## VTaO₄ (P2/c)
r2SCAN results
remark: without LO-TO splitting
highest zone-center phonon: 815 cm⁻¹

## Mg4SSe2Te (C222)
r2SCAN results
computed smallest direct gap: 2.973 eV

## YWF6 (Fm-3m), +0.5% biaxial strain in the (001) plane
CHGNet 0.3.0 (machine-learned potential) results
volume: 20.3 Å³ per atom

## AgCu₂Bi₄ (R3̄m), at 3 GPa
HSE06 results
density of states within about 0.2 eV of the Fermi level: 0.375 states/eV per atom

## Nb3CrC2N2 (P3m1), no spin
PBEsol results
lattice constant a: 2.957 Å
lattice constant c: 10.62 Å
density: 7.904 g/cm³
mean distance to the nearest neighbour: 2.131 Å

## Zr₂RuPt₃Si₄ (P4̄m2), at 10 GPa
r2SCAN results
density of states within about 0.2 eV of the Fermi level: 0.321 states/eV per atom

## Mo4Co2NiPt (Pmm2)
PBEsol results
elastic Debye temperature: 459.3 K

## Fe₂CoPt₂Ni (P4mm)
EAM (force field) results
lowest optical phonon at the zone centre (negative if imaginary): 67.02 cm⁻¹

## W₂CoPt (Pmmm)
MACE-MPA-0 (machine-learned potential) results
volume: 14.4 Å³ per atom

## carbon dioxide (CO₂) (Pnma), at 2 GPa
LDA results
lowest optical phonon at the zone centre (negative if imaginary): 88.48 cm⁻¹

## Pd₅SnPb (P4/mmm)
PET-OMAD-S (machine-learned potential) results
remark: without LO-TO splitting
highest zone-center phonon: 205 cm⁻¹

## Fe₃Pb (P6₃/mmc)
r2SCAN results
magnetic moment: 2.07 μB per atom

## cubic cesium cadmium chloride
r2SCAN results
lowest optical phonon at the zone centre (negative if imaginary): 53.32 cm⁻¹

## HfRuNi₄ (F4̄3m)
PET-OMat-S (machine-learned potential) results
lowest optical phonon at the zone centre (negative if imaginary): 96.58 cm⁻¹

## Co4RhNi (P-6m2)
PBEsol+SOC results
density of states within about 0.2 eV of the Fermi level: 1.043 states/eV per atom
largest spin moment on one atom: 1.702 μB
largest orbital moment on one atom, in size: 0.076 μB

## HfZrS₂Se₂ (C2/m)
HSE06+D3(BJ) results
computed band gap: 1.15 eV